Calculated properties

bixbyite In2O3 (space group Ia-3), Ti on In's site next to a vacancy of In, charge -1, spin 1/2, on the In site with 6 O at a mean 2.18 Å and the In site with 6 O at a mean 2.19 Å, about C1 symmetry, nucleus: In with 6 O at 2.11 to 2.23 Å, 2.23 Å from the atom with the most spin by HSE06 (remark: this charge is never the stable one; the isotropic part lacks core polarization) → ¹¹⁵In isotropic hyperfine constant -143 MHz, ¹¹⁵In anisotropic HF coupling A_aniso (A∥ = A_iso + 2A_aniso) 0.53 MHz